Q: What does transition-state theory on r²SCAN+rVV10 give for the reaction [C5H4N]* + Ru(tmm)(CO)3 → [C5H4N]Ru(tmm)(CO)2* + CO (Ru(tmm)(CO)3 = tricarbonyl(trimethylenemethane)ruthenium) at a full inhibitor layer of pyridine (bound by pyridine → C5H4N* + ½ H2; 4.6 per nm²) on clean Mo(110) (10 Pa gas pressure, 1.54 nm² cell) (remark: not checked against measurements; from a constrained structure, not a true saddle; the final products' energy is unknown; with estimated vibrations)?
A: The lg(r_net / s⁻¹) per site, competing pathways excluded, T = 150 °C is -50.1, the lg(r_net / s⁻¹) per site, competing pathways excluded, T = 250 °C is -41.1 and the lg(r_net / s⁻¹) per site, competing pathways excluded, T = 350 °C is -34.9.

Task: estimate the transition-state theory on rev-vdW-DF2//r²SCAN+rVV10 result for the reaction O-H* + Ru(EtCp)(dmpd) → O-Ru(EtCp)* + Hdmpd (Ru(EtCp)(dmpd) = (2,4-dimethylpentadienyl)(ethylcyclopentadienyl)ruthenium) at a full inhibitor layer of butylphosphonic acid (bound by BuPO3H2 + OH* → PC4H10O3* + H2O; 0.7 per nm²) on methylated a-SiO2 (SiOCH model) with 2.8 Si-CH3 and 1.4 OH per nm² (10 Pa gas pressure, 1.45 nm² cell) (remark: not checked against measurements; from a constrained structure, not a true saddle; one patch of a glass that a learned potential made; the slab may have a lower form; the top may be a constrained point on the way into the layer; with estimated vibrations).
Answer: lg(r_net / s⁻¹) per site, competing pathways excluded, T = 150 °C -18.4, lg(r_net / s⁻¹) per site, competing pathways excluded, T = 250 °C -15.2 and lg(r_net / s⁻¹) per site, competing pathways excluded, T = 350 °C -12.9

Q: What does transition-state theory on r²SCAN+rVV10 give for the reaction O-H* + HfCl4 → O-HfCl3* + HCl at a full inhibitor layer of iodoethane (bound by EtI → C2H5* + I*; 1.7 per nm²), less one molecule per cell, on amorphous HfO2 with 6.7 OH per nm² (1.19 nm² cell, gas at 10 Pa) (remark: not checked against measurements; one patch of a glass that a learned potential made; with estimated vibrations)?
A: The lg(r_net / s⁻¹) per site, competing pathways excluded, T = 150 °C is -5.0, the lg(r_net / s⁻¹) per site, competing pathways excluded, T = 250 °C is -1.5 and the lg(r_net / s⁻¹) per site, competing pathways excluded, T = 350 °C is 0.8.

Task: estimate the transition-state theory on HSE06-D3(BJ)//r²SCAN+rVV10 result for the reaction N-[C6H12BO2]* + MoO2Cl2 → N-MoOCl2(O[C6H12BO2])* at a full inhibitor layer of pinacolborane (bound by HBpin + H* → BC6H12O2* + H2; 1.7 per nm²) on amorphous Si3N4 with 4.3 NH2 and 4.3 NH per nm² (1.16 nm² cell, gas at 10 Pa) (remark: not checked against measurements; its edge-sharing tetrahedra may be unusually reactive; one patch of a glass that a learned potential made; the product can fall back, so it assumes a further step that takes 1 s; the slab has a lower form; with estimated vibrations).
Answer: lg(r_net / s⁻¹) per site, competing pathways excluded, T = 250 °C -8.1, lg(r_net / s⁻¹) per site, competing pathways excluded, T = 400 °C -9.4 and lg(r_net / s⁻¹) per site, competing pathways excluded, T = 550 °C -10.3

Task: estimate the transition-state theory on rev-vdW-DF2//r²SCAN+rVV10 result for the reaction HfI4 → HfI3* + I* at a full inhibitor layer of bis(dimethylamino)dimethylsilane (bound by SiMe2(NMe2)2 → SiC4H12N* + C2H6N*; 1.3 per nm²) on bare W(110) (1.48 nm² cell, gas at 10 Pa) (remark: not checked against measurements; from a constrained structure, not a true saddle; the inhibitors move aside, over an unknown barrier; the rate leaves out the wait in a deeper state, so may be far too fast; the top may be a constrained point on the way into the layer; with estimated vibrations).
Answer: lg(r_net / s⁻¹) per site, competing pathways excluded, T = 150 °C -11.3, lg(r_net / s⁻¹) per site, competing pathways excluded, T = 250 °C -9.3 and lg(r_net / s⁻¹) per site, competing pathways excluded, T = 350 °C -8.0

Q: What does transition-state theory on rev-vdW-DF2//r²SCAN+rVV10 give for the reaction MoCl5 → MoCl4* + Cl* at a full inhibitor layer of acetic acid (bound by AcOH + OH* → C2H3O2* + H2O; 5.4 per nm²) on amorphous Al2O3 with 7.2 OH per nm² (1.11 nm² cell, gas at 10 Pa) (remark: not checked against measurements; from a constrained structure, not a true saddle; one patch of a glass that a learned potential made; the final products' energy is unknown; the reference layer relaxed to a lower form; the slab has a lower form; with estimated vibrations)?
A: The lg(r_net / s⁻¹) per site, competing pathways excluded, T = 250 °C is -31.9, the lg(r_net / s⁻¹) per site, competing pathways excluded, T = 400 °C is -25.3 and the lg(r_net / s⁻¹) per site, competing pathways excluded, T = 550 °C is -21.1.

Task: estimate the transition-state theory on r²SCAN+rVV10 result for the reaction Ru(EtCp)(NC4H4) → C11H12NRu* + H* (by C-H scission; Ru(EtCp)(NC4H4) = (ethylcyclopentadienyl)(pyrrolyl)ruthenium) at a full inhibitor layer of bis(dimethylamino)dimethylsilane (bound by SiMe2(NMe2)2 → SiC6H17N2* + ½ H2; 1.9 per nm²) on clean Ru(0001) (10 Pa gas pressure, 1.57 nm² cell) (remark: not checked against measurements; an unconfirmed saddle; assumes that the H is carried off; with estimated vibrations).
Answer: lg(r_net / s⁻¹) per site, competing pathways excluded, T = 150 °C -6.3, lg(r_net / s⁻¹) per site, competing pathways excluded, T = 250 °C -5.4 and lg(r_net / s⁻¹) per site, competing pathways excluded, T = 350 °C -4.7

Task: estimate the transition-state theory on optB88-vdW//r²SCAN+rVV10 result for the reaction Ru(chd)(CO)3 → C9H7O3Ru* + H* (by C-H scission, on the surface's metal atoms; Ru(chd)(CO)3 = tricarbonyl(1,3-cyclohexadiene)ruthenium) at a full inhibitor layer of butylphosphonic acid (bound by BuPO3H2 → PC4H10O3* + ½ H2; 5.6 per nm²), less one molecule per cell, on clean TiN(100) surface (10 Pa gas pressure, 1.78 nm² cell) (remark: not checked against measurements; from a constrained structure, not a true saddle; the final products' energy is unknown; with estimated vibrations).
Answer: lg(r_net / s⁻¹) per site, competing pathways excluded, T = 150 °C -36.8, lg(r_net / s⁻¹) per site, competing pathways excluded, T = 250 °C -30.2 and lg(r_net / s⁻¹) per site, competing pathways excluded, T = 350 °C -25.6